First-principles data

HSE06+BSE predicts that Ca3Ga3O14Si2Ta in P321, No. 150 has a binding energy of the lowest Q = 0 exciton of 1.145 eV, an optical gap (lowest bright exciton) of 4.822 eV and a refractive index n at 589 nm with electron-hole interaction of 1.900.

HSE06+BSE predicts that MgCN2 in R-3m has a binding energy of the lowest Q = 0 exciton of 2.008 eV and a refractive index n at 589 nm with electron-hole interaction of 1.934.

HSE06+BSE predicts that MgP2O6 in P-31m (on the lattice of MgAs2O6) has a binding energy of the lowest Q = 0 exciton of 0.456 eV, an optical gap (lowest bright exciton) of 5.374 eV and a refractive index n at 589 nm with electron-hole interaction of 1.850. Measurements on unstrained MgP2O6 (amorphous) find a refractive index of 1.4974 (at 546.1 nm).

HSE06+BSE gives CaO2 in Cmcm, No. 63 a binding energy of the lowest Q = 0 exciton of 2.707 eV.